Calculated properties

crystal	space group	functional	result
YMoF6	R-3	HSE06	theoretical band gap 4.6 eV
Ce3TiSb5	P63/mcm	r2SCAN+rVV10	sizes of spin moments (with spin-orbit coupling, Ce) 0.94 μB; net spin moment (with spin-orbit coupling) 2.92 μB per formula unit
BaN	C2/m	r2SCAN+rVV10	gap slope with pressure 108 meV/GPa; theoretical gap slope with log volume -2.89 eV; log moment slope with log volume 0.02; hydrostatic bulk modulus 26.7 GPa
Cr12P7	P-6	r2SCAN	electrons per atom (filled shells, Cr 3d) 5.2; band centre from the Fermi level (filled shells, Cr 3d) -2.29 eV; electrons per atom (filled shells, P 3p) 3.7; band centre from the Fermi level (filled shells, P 3p) -4.81 eV
AlGa2Mn3	Cmmm	r2SCAN	elastic constant (C44) 96.9 GPa; elastic constant (C55) 97.0 GPa; elastic constant (C66) 79.0 GPa
PuAgRbCl5	C2/c	r2SCAN+rVV10	sizes of spin moments (with spin-orbit coupling, Pu) 4.55 μB; net spin moment (with spin-orbit coupling) 4.86 μB per formula unit
Al16Ir3Sc4	P4/mmm	r2SCAN	elastic constant (C11) 186 GPa; elastic constant (C12) 96.6 GPa; elastic constant (C13) 54.5 GPa; elastic constant (C33) 211 GPa; elastic constant (C44) 54.1 GPa; elastic constant (C66) 97.9 GPa
SrSbAs	P21/m	r2SCAN+rVV10	bulk modulus 42 GPa